Simulation summary

| formula | symmetry | functional | remark | maximum zone-center phonon frequency (no LO-TO splitting) [cm⁻¹] |
|---|---|---|---|---|
| rhombohedral TaZrB2 | R-3m | PET-MAD-S 1.6 (machine-learned potential) | without LO-TO splitting | 562 |
| trigonal AlCuAg | P3m1 | MACE-MPA-0 (machine-learned potential) | without LO-TO splitting | 257 |
| tetragonal ZnRu2Si | P4/mmm | DFT-PBEsol | without LO-TO splitting | 333 |
| trigonal SnZnCdNi | P3m1 | SevenNet-l3i5 (machine-learned potential) | without LO-TO splitting | 244 |
| orthorhombic SnPb2Se2Te | Imm2 | DFT-PBEsol | without LO-TO splitting | 129 |
| hexagonal TaSiC2 | P63mc | DFT-PBE | without LO-TO splitting | 714 |
| Zr4CAs4 | I4/mmm | PET-OMat-S (machine-learned potential) | without LO-TO splitting | 322 |
| orthorhombic ZnMgF4 | Cmmm | DFT-PBE | without LO-TO splitting | 491 |
| tetragonal Y3LaP4 | I4/mmm | MACE-MPA-0 (machine-learned potential) | without LO-TO splitting | 269 |
| cubic PbCdPt | F-43m | MACE-MPA-0 (machine-learned potential) | without LO-TO splitting | 98 |
| monoclinic NiPt3Fe2 | P2/m | SevenNet-0 (machine-learned potential) | without LO-TO splitting | 188 |
| rhombohedral Al2Ga2InAs5 | R3m | PET-OMAD-S (machine-learned potential) | without LO-TO splitting | 359 |
| orthorhombic Zr2Hf3N5 | Immm | PET-OMAD-S (machine-learned potential) | without LO-TO splitting | 561 |
| monoclinic Te2As2S | C2/m | DFT-PBE | without LO-TO splitting | 255 |
| orthorhombic HgCd3MgTe5 | Imm2 | MACE-MPA-0 (machine-learned potential) | without LO-TO splitting | 236 |
| monoclinic Cu3Ni2 | C2/m | MACE-MPA-0 (machine-learned potential) | without LO-TO splitting | 229 |
| orthorhombic TiZrN | Pmn21 | PET-OMat-S (machine-learned potential) | without LO-TO splitting | 537 |
| monoclinic In4Te2SeS | Pm | PET-MAD-S 1.6+D3(BJ) (machine-learned potential) | without LO-TO splitting | 259 |
| trigonal Ti3CN2 | P-3m1 | DFT-PBEsol | without LO-TO splitting | 661 |
| monoclinic ZrHfCo4Si4 | C2/m | PET-OMat-S (machine-learned potential) | without LO-TO splitting | 498 |
| tetragonal InSc4N5 | I4/mmm | PET-OMat-S (machine-learned potential) | without LO-TO splitting | 614 |
| tetragonal Al2AgCo | P4/mmm | PET-OMat-S (machine-learned potential) | without LO-TO splitting | 351 |
| monoclinic GaCuSeTe | Cc | DFT-PBEsol | without LO-TO splitting | 239 |
| FeCoNi | P3m1 | PET-OMat-S (machine-learned potential) | without LO-TO splitting | 269 |